{"formula": "amorphous InGaZnO_x (In/Ga/Zn molar ratio 3/1/1)", "case": "In atom (bonded to 5 O; 2.29 Å from the defect) at an O vacancy holding one H (charge +1; as H on metal; the missing O was bonded to 4 In; nearest metals In at 2.1 Å, In at 2.3 Å, In at 2.3 Å, In at 2.5 Å and In at 3.1 Å)", "xc": "r2SCAN meta-GGA", "remark": "such values missed their lab check, which had only other elements; a learned potential made the glass", "¹¹⁵In NQCC (C_Q) [MHz]": -297, "electric field gradient asymmetry parameter": 0.56}
{"formula": "transition state for O diffusion into Si-terminated PtSi(011)", "case": "b < a < c setting, 1.3 O/nm², between the most stable site within 2.37 Å of the surface and that 2.37–4.73 Å deep", "xc": "rev-vdW-DF2", "largest host-lattice atomic displacement u_max [angstrom]": 0.64, "elastic strain energy stored in the host lattice [eV]": 1.88}
{"formula": "CCCHCO(a) → CHCC(a) + CO(a) on the iridium (100) surface", "xc": "r²SCAN+rVV10//rev-vdW-DF2", "remark": "not checked against measurements", "energy change of the surface reaction, each species adsorbed on its own [eV]": -0.45}
{"formula": "cubic indium(III) phosphide", "sg": "F-43m", "case": "In vacancy adjacent to the H interstitial, charge state -1, total spin 1/2, point group approx. Cs", "xc": "HSE06 hybrid DFT", "sum of H atomic spin populations [electrons]": 0.01, "sum of In atomic spin populations [electrons]": 0.04, "sum of P atomic spin populations [electrons]": 0.95}
{"formula": "the reaction MoO2Cl2(g) + 10 SiH2Cl2(g) → MoSi2(s) + 5 SiHCl3(g) + SiCl2(g) + 2 SiO(g) + 5 H2(g) + 5 HCl(g)", "xc": "ωB97M-V with measured sublimation enthalpies and rev-vdW-DF2's formation energy of the solid", "remark": "this method missed its lab check", "ΔH(298 K) of reaction [eV]": 3.27}
{"formula": "C-type yttrium(III) oxide", "case": "H interstitial adjacent to interstitial O, charge state 0, total spin 1/2, approximate point group C1", "xc": "r²SCAN on HSE06 geometries", "remark": "this charge is never the stable one", "sum of H atomic spin populations [electrons]": 0.00, "sum of O atomic spin populations [electrons]": 1.01, "sum of Y atomic spin populations [electrons]": -0.01}
{"formula": "reaction MoHCp(CO)3* → MoH(CO)3* + (Cp)* on Mo(110) precovered with 9.1 NH per nm²", "case": "surface cell area 1.75 nm²", "xc": "harmonic transition-state theory on rev-vdW-DF2", "remark": "this method missed its lab check on clean surfaces' barriers; the layer has a lower arrangement that the search missed; the barrier may be far too high, as the path may not begin at the reactant's lowest pose; only an estimate, as no saddle converged; may be too fast, as any rise to the separated fragments isn't counted", "log10 of the reactive uptake coefficient at 300 °C, excluding site blocking by the layer": 0.0}
{"formula": "SiO2(101) surface (α-cristobalite) bearing 4.9 OH/nm² as single silanols", "case": "reaction O-Cr(C5H5)* + H2O → O-Cr(OH)* + CpH (co-reactant's ligand exchange; following O-H* + CrCp2 → O-Cr(C5H5)* + CpH; the grafted Cr is bonded to one O and one OH of the surface), 1.63 nm² surface cell", "xc": "RPBE//r²SCAN+rVV10", "remark": "r2SCAN+rVV10 missed its lab check on barriers; a lower path may exist", "surface reaction barrier from the adsorbed reactant, E_act [eV]": 1.29, "ΔE_TS with reactants at infinite separation as reference [eV]": 0.79, "reverse barrier from the adsorbed products [eV]": 0.82, "maximum uphill energy along the full pathway through desorption, from any state to any later one [eV]": 1.29}
{"formula": "H_i in a-In-Ga-Zn-O (In:Ga:Zn = 2:3:1)", "case": "simulation cell of 174 atoms, sample ID 1, Fermi level at the conduction band bottom, energies vs. ½H2", "xc": "r2SCAN meta-GGA", "remark": "a learned potential made the glass; the activation energy is too high, to judge by measurements", "combined formation (lowest) and long-range migration energy, E_f + E_b, in the +1 charge state [eV]": 0.25}
{"formula": "the transition state of the gas-phase protolysis Ga(CH3)2I + HI → Ga(CH3)I2 + CH4", "case": "singlet path", "xc": "ωB97X-D3(BJ)", "interatomic distance R(Ga-C) of the cleaving bond [angstrom]": 2.08, "Mayer bond order of the breaking Ga–C bond": 0.77, "interatomic distance R(H-I) of the cleaving bond [angstrom]": 1.80, "Mayer bond order of the breaking H–I bond": 0.60, "length of the forming Ga–I bond [angstrom]": 2.82, "Ga–I Mayer bond order (forming bond)": 0.42}
{"formula": "gaseous CHClI", "case": "name: chloroiodomethyl radical", "xc": "binary-encounter-Bethe (BEB) theory on Hartree-Fock orbitals with an ωB97M-V threshold", "remark": "this method missed its lab check", "maximum total electron ionization cross section σ_max [Å²]": 10.4}
{"formula": "polar orthorhombic hafnium dioxide", "sg": "Pca2_1", "case": "Al-on-Hf substitution adjacent to a N-on-O substitution, charge +3, spin 1/2, on the O site with 3 Hf at a mean 2.10 Å, about C1 symmetry, nucleus: Al with 4 O at 1.79 to 1.89 Å, 1 N at 1.95 Å and 2 Hf at 2.89 to 2.91 Å, part of the defect, 1.95 Å from the atom with the most spin", "xc": "HSE06 hybrid DFT", "remark": "the electron may be partly the host's own", "quadrupole coupling constant C_Q(²⁷Al) [MHz]": 13.1, "asymmetry parameter η": 0.70, "Voronoi atomic spin population ρ [electrons]": 0.017, "integrated s spin density inside the atomic PAW sphere [electrons]": 0.004, "site-projected net spin of p character (PAW sphere) [electrons]": 0.008, "atomic d spin population ρ_d (PAW sphere) [electrons]": 0.005}
{"formula": "non-defect Ge–Ge bond near the interface of Ge(001) covered by GeO2", "case": "1.1 Å into the Ge from interface 1, total charge 0, reaction: Ge-Ge + HCl → Ge-Cl + H-Ge", "xc": "r²SCAN+rVV10", "remark": "one path at one site in one model; may include a change elsewhere in the stack; an end point may not be fully relaxed; not checked against measurements", "forward reaction barrier [eV]": 1.82}
{"formula": "rock salt AlN with Mg on 25% of the cation sites and Ge on 25% of the cation sites", "case": "stress-free, one quasi-random Al24Mg12Ge12N48 cell", "xc": "r²SCAN+rVV10", "Al effective coordination number": 5.9, "mean bond distance of Al to its bonded neighbours [angstrom]": 2.041, "Ge effective coordination number": 5.8, "mean bond distance of Ge to its bonded neighbours [angstrom]": 2.015, "Mg effective coordination number": 5.9, "mean bond distance of Mg to its bonded neighbours [angstrom]": 2.140}
{"formula": "zinc-blende gallium(III) phosphide", "case": "I-on-P substitution", "xc": "DD-RSH-CAM", "remark": "a further charge may be stable", "highest stable charge q [e]": 2, "lowest thermodynamically stable charge state [e]": 0.00}
{"formula": "MgO", "sg": "Fm-3m", "case": "B on Mg's site next to Li on Mg's site, charge 0, atom: O with 1 B at 1.40 Å, 4 Mg at 2.17 to 2.47 Å and 1 Li at 2.23 Å, 1.4 Å from the defect", "xc": "r2SCAN meta-GGA", "net Bader charge on O in the ground state [e]": -1.66, "change in O Bader charge relative to the perfect crystal [e]": 0.01}
{"formula": "In2O3 with an amorphous structure", "case": "O atom (neighbours In at 2.06 Å (which has 5 O), In at 2.07 Å (5 O), In at 2.07 Å (6 O); 2.51 Å from the defect) at an O vacancy (charge 0; the missing O was bonded to 4 In; nearest metals In at 1.9 Å, In at 2.0 Å, In at 2.4 Å, In at 2.5 Å and In at 3.6 Å), broadened by 1 eV, energy scale aligned to the experimental peak of ZnO", "xc": "r²SCAN with half a core hole", "remark": "not checked against measurements; a learned potential made the glass; it may ionize in a larger cell", "maximum cross-section σ_max of the 1st of 2 O K-edge absorption peaks [Mb]": 0.85, "X-ray absorption cross-section σ at the 2nd of 2 O K-edge peaks [Mb]": 0.93}
{"formula": "amorphous In-Ga-Zn oxide (In:Ga:Zn = 5:1:3)", "case": "O atom (neighbours Zn at 2.08 Å (which has 4 O), In at 2.17 Å (6 O), In at 2.18 Å (6 O), In at 2.29 Å (5 O)), defect-free, quenched sample 5, 1 eV broadening, energy scale calibrated to ZnO's measured peak", "xc": "r²SCAN with a full core hole", "remark": "such values missed their lab check; a learned potential made the glass", "E_onset (O K-edge, σ = 0.25 Mb) [eV]": 531.39, "absorption-weighted mean photon energy ⟨E⟩ at the O K edge from 528 to 548 eV [eV]": 538.23, "O K-edge NEXAFS peak position (1st of 4) [eV]": 532.9, "hν at the 2nd of 4 O K-edge absorption maxima [eV]": 537.8, "O K-edge absorption peak energy (3rd of 4 peaks) [eV]": 541.1, "photon energy of the 4th of 4 absorption maxima at the oxygen K edge [eV]": 544.9}
{"formula": "the reaction H2O* → OH* + H* on Ru(0001) precovered with 2.0 CH2CHCHCH2 per nm²", "case": "1.02 nm² cell", "xc": "harmonic transition-state theory on r²SCAN+rVV10//rev-vdW-DF2", "remark": "the same calculation in rev-vdW-DF2 missed its lab check on clean surfaces' barriers", "log10 of the forward rate constant in s⁻¹ at 200 °C": 7.5, "log10 of the forward rate constant in s⁻¹ at 300 °C": 8.4, "log10 of the forward rate constant in s⁻¹ at 400 °C": 9.0, "log10(k_rev/s⁻¹) at 300 °C, per site at unit coverages": 2.1}
{"formula": "clean (111) surface of Rh", "case": "reaction WF6 → WF5* + F* (dissociative adsorption), 0.99 nm² surface cell", "xc": "r²SCAN+rVV10", "remark": "r2SCAN+rVV10's magnetism here may be an artefact; the saddle covers only part of the step; the saddle may be that of another motion", "R(W-F) in the transition-state geometry, bond broken [angstrom]": 3.39, "ν_i(TS), lower bound [1/cm]": 28}
{"formula": "reaction Ru(chd)(CO)3* → Ru(chd)(CO)2* + CO* on Al-terminated RuAl(100) precovered with 1.2 chd per nm²", "case": "1.61 nm² cell, chd: 1,3-cyclohexadiene", "xc": "rev-vdW-DF2", "remark": "this method missed its lab check on clean surfaces' barriers; the saddle has no imaginary mode on a rigid slab; DFT didn't follow the whole path; it binds differently on the clean surface", "ΔE_TS relative to the clean surface (gas-phase reference for both) [eV]": 0.49}
{"formula": "gaseous Si(CH2tBu)(OMe)3", "case": "name: trimethoxy(neopentyl)silane", "xc": "binary-encounter-Bethe (BEB) theory on G0W0 levels//ωB97X-D3(BJ)", "remark": "not checked against measurements", "Maxwellian EII rate coefficient at kT_e = 2 eV [m³/s]": 4.9e-16, "Maxwellian EII rate coefficient at kT_e = 3 eV [m³/s]": 4.8e-15, "Maxwellian EII rate coefficient at kT_e = 5 eV [m³/s]": 3.6e-14, "Maxwellian EII rate coefficient at kT_e = 10 eV [m³/s]": 2e-13}
{"formula": "Mo2C (dimolybdenum carbide)", "sg": "Pbcn", "case": "Zn-on-Mo substitution, rich limits from the elemental reference phases or the onset of spontaneous vacancy formation, neglecting secondary compound phases", "xc": "RPBE on r²SCAN geometries", "remark": "not checked against measurements", "Zn impurity formation energy in the Mo-rich limit, referenced to bulk Zn [eV]": 1.65, "Zn impurity formation energy in the C-rich limit, referenced to bulk Zn [eV]": 1.37}
{"formula": "amorphous Al2O3 film on amorphous InGaZn4O7", "case": "O atom (bonded to 2 Al at 1.77 to 1.82 Å and 1 In at 2.32 Å; bonded to the added In; 1.8 Å into the amorphous Al2O3 from the interface) at In on Al's site (charge 0; 2.1 Å into the amorphous Al2O3 from the interface) in a stack", "xc": "r²SCAN ΔSCF on HSE06 geometries", "remark": "atoms' shifts narrowly missed their lab check; one small model of the interface", "O 1s chemical shift from the average binding energy in the bulk-like region of the amorphous Al2O3 in the absence of the defect [eV]": 0.00}